DFT results

PBEsol on HSE06 geometries predicts that Al-site Mo in aluminum nitride (charge +2, spin 1/2, about Cs symmetry, nucleus: Al with 4 N at 1.86 to 1.96 Å, 3.08 Å from the atom with the most spin, mean of 2 alike) (remark: the isotropic part lacks core polarization) has an isotropic component of the aluminum-27 hyperfine interaction of 27.5 MHz and a ²⁷Al dipolar hyperfine coupling b (A<sub>∥</sub> = a<sub>iso</sub> + 2b) of 1.83 MHz.
DFT-HSE06 predicts that Al-site Ga adjacent to O-site C in α-alumina (charge 0, spin 1, about C1 symmetry, nucleus: Al with 5 O at 1.82 to 2.05 Å and 1 C at 2.13 Å, 2.13 Å from the atom with the most spin) (remark: the isotropic part lacks core polarization) has an isotropic component of the aluminum-27 hyperfine interaction of 31.9 MHz and a ²⁷Al dipolar hyperfine coupling b (A<sub>∥</sub> = a<sub>iso</sub> + 2b) of 6.37 MHz.